First-principles data

HfGeO4 (space group Cmmm), +1% biaxial strain in the (001) plane
functional: GW (G0W0 from r2SCAN)
computed smallest valence-to-conduction band gap at the same k-point: 3.663 eV

Cs2AgAuTe2 (space group P-6m2)
functional: HSE06
computed smallest valence-to-conduction band gap at the same k-point: 0.290 eV